According to G₀W₀@r2SCAN (with r2SCAN's spin-orbit coupling added), SrZnAsF (space group P4/nmm) has a theoretical least direct gap by G0W0 with spin-orbit coupling of 1.76 eV and a theoretical excess of the least direct gap over the band gap by G0W0 with spin-orbit coupling of 0.00 eV.

According to r2SCAN+rVV10, cadmium cobaltite (CdCo2O4) (space group Fd-3m) has a volume of 10.3 Å³ per atom.

According to r2SCAN meta-GGA, the (20-21) surface of BaFe2Al9 (space group P6/mmm) has a surface energy of 1.28 J/m².

At the r2SCAN+rVV10 level, Mg2InSbN4(010) (space group Pc) shows an ionization energy of 5.09 eV.

At the r2SCANh level, BeCAs2 (space group I-42d) shows a theoretical band gap of 1.69 eV.

At the G₀W₀@r2SCAN level, ferroelectric orthorhombic hafnium oxide shows a theoretical excess of the least direct gap over the band gap by G0W0, before the exciton of 0.26 eV.

According to r2SCAN meta-GGA, ThRhSn intermetallic (space group P-62m) has a volume of 22.6 Å³ per atom.

At the r2SCAN meta-GGA level, Cr7Tc intermetallic (space group R-3m) shows a formation energy of 0.04 eV per atom.

According to r2SCAN meta-GGA, scandium tantalate (ScTaO4) (space group I41md) has a volume of 11.9 Å³ per atom.

According to r2SCAN+rVV10, Tb6HgSe4 (space group C2/m) has a volume of 26.0 Å³ per atom.

At the r2SCAN meta-GGA level, barium silver phosphide (BaAgP) (space group P63/mmc) shows a density of 5.84 g/cm³, an energy above competing phases of -64 meV/atom and a cohesive energy of 3.65 eV/atom.

According to r2SCAN+rVV10, BaCdSbF (space group P4/nmm) has a density of 6.36 g/cm³, an energy above competing phases of -37 meV/atom and a cohesive energy of 3.86 eV/atom.

At the r2SCAN+D4 level, niobium iridium molybdenum sulfide (NbIrMoS7) (space group C2/m) (NM calculation) shows a formation energy of -0.74 eV per atom.

At the r2SCAN meta-GGA level, NaCaFeReO6 (space group P21) shows a theoretical band gap of 0.00 eV.

At the r2SCAN meta-GGA level, a neutral Os vacancy in B2 ZrOs shows a change of the net moment by a vacancy of 0.00 μB.

According to r2SCAN meta-GGA, Th2Cu2In (space group P4/mbm) has a surface energy of the lowest termination of the easiest face of 1.19 J/m².

According to r2SCAN meta-GGA, Ni7Si3 (space group C2/m) has a formation energy of -0.46 eV per atom.

According to HSE06 hybrid DFT, Er2GeO5 (space group C2/c) has a volume of 14.5 Å³ per atom.

According to r2SCAN+rVV10, Cu8Mg16In7TaSe32 (space group P1) has a density of 4.56 g/cm³, an energy above competing phases of 84 meV/atom and a cohesive energy of 3.67 eV/atom.

According to HSE06, as a correction to r2SCAN+rVV10, BiSb7Te12(001) (space group C2/m) has an ionisation energy by HSE06 of 4.85 eV and an electron affinity by HSE06 of 4.32 eV.

At the r2SCAN meta-GGA level, the (001) face of Hf2CoIn intermetallic (space group C2/m) (remark: on the Hf side of (001), with the saddle 0.78 eV below the gas) shows a barrier to splitting gaseous H2O in r2SCAN of 0.00 eV.

At the r2SCANh level, K2AgAs (space group Cmcm) shows a magnetic moment of 0.00 μB per atom.

At the r2SCAN meta-GGA level, vanadium nickel germanide (VNi47Ge16) (space group I4/mmm) shows a volume of 11.1 Å³ per atom.

At the r2SCAN+rVV10 level, ScTe2 (space group Immm) shows a density of 6.13 g/cm³, an energy above competing phases of 57 meV/atom, a cohesive energy of 4.19 eV/atom and a states at Fermi level of 0.28 per eV per atom.

According to RPBE, the (11-26) face of cadmium tin bismuth arsenide (CdSnBiAs) (space group R3m) (remark: perhaps lowered by a distortion) has a surface energy of 0.10 J/m².

According to r2SCAN+rVV10, bismuth magnesium chromium oxide (BiMgCrO5) (space group P21/c) has a magnetic moment of 0.12 μB per atom.

At the r2SCAN meta-GGA level, the (100) face of ScCoAl intermetallic (space group Amm2) (remark: on the Sc side of (100), N next to Sc, H to Al and Sc) shows a barrier to splitting adsorbed NH3 in r2SCAN of 0.87 eV and a transition-state energy for splitting NH3 in r2SCAN of -0.077 eV.

At the derived from a search for surface states (r2SCAN) level, Bi2Ti4O11 (space group C2/m) shows a share of the crystal's semilocal gap that the face keeps of 100 %.

At the r2SCAN meta-GGA level, zincblende Sn0.5Ge0.5 shows a magnetic moment of 0.00 μB per atom.

According to HSE06 hybrid DFT, Ba4SbCl5 (space group Immm) has a theoretical least direct gap of 1.93 eV and a theoretical band gap with spin-orbit coupling of 1.86 eV.

According to r2SCAN meta-GGA, HfPt5Al intermetallic (space group P4/mmm) has a formation energy of -1.03 eV per atom.

At the HSE06 hybrid DFT level, W2N (space group I41/amd) shows a theoretical band gap of 0.00 eV.